- surface-bound atomic carbon on palladium (100), carbon coverage of 1.6 nm⁻², most stable position: BEEF-vdW on rescaled rev-vdW-DF2 geometries (remark: the same calculation in rev-vdW-DF2 missed its lab check on pure metals) adsorption energy (C taken from gaseous CH4 minus 2 H2, negative if exothermic) 1.11 eV
- one Kr atom on free-standing pristine graphene: RPBE-D3(0) on r²SCAN+rVV10 geometries (remark: r2SCAN+rVV10 missed its lab check on the few such cases measured) adsorption energy (in its physisorption well, negative if bound) -0.112 eV